Simulation summary

compound  space group  system  functional  remark  result
As2 Ga5 P3  Imm2, #44  -  DFT (r2SCAN)  -  harmonic average of the effective mass of holes over crystal directions 0.188 m_0; G_Hill 53.96 GPa; polycrystalline Young's modulus (Hill) 132.8 GPa; Poisson's ratio (Hill) 0.231; empirical-model Hv 8.148 GPa
As2 Be1 Mg1 P2 Pb2  P1, #1  -  DFT (r2SCAN)  -  average volume per atom 24.8 Å³/atom
Al1 Cu1 Ni1 Zr1  F4̄3m, #216  under biaxial strain of +1.5% in the (001) plane  MACE-MPA-0 (machine-learned potential)  -  average volume per atom 14.9 Å³/atom
Cu1 Ru1 Sc1 Zr1  F4̄3m, #216  -  MACE-MPA-0 (machine-learned potential)  -  bulk modulus B0 133 GPa
Tl2PdHgBr6  C2/m  on the lattice of Tl2PdHgCl6  DFT-PBEsol  without LO-TO splitting  highest optical phonon frequency at Γ 270 cm^-1
B2 NiMn  Pm-3m  +3% uniaxial strain along [111]  HISS  -  lowest q = 0 optical phonon frequency ν_opt (minus sign if imaginary) 230.1 cm^-1
Mg2ZnC3N6  C2/m  -  DFT (r2SCAN)  -  ε(0) 10.8
TiTaAl2  P2/m  -  EAM (force field)  -  lowest q = 0 optical phonon frequency ν_opt (minus sign if imaginary) -63.55 cm^-1
Fe3 Ge1 Zr8  P422, #89  -  PET-OMat-S (machine-learned potential)  doubtful: it relaxed to a cell whose proportions differ from the given one's by over 8%  formation enthalpy -0.25 eV/atom
CsLiSe  P4/nmm  -  DFT-PBEsol  without LO-TO splitting  highest optical phonon frequency at Γ 349 cm^-1
Ba1 Bi1 Na1 O6 W1  F4̄3m, #216  -  DFT-PBEsol  -  average volume per atom 15.1 Å³/atom
As1 Hg3 P3 Sb2  P31m, #157  -  r2SCAN+rVV10+SOC  -  average volume per atom 26.4 Å³/atom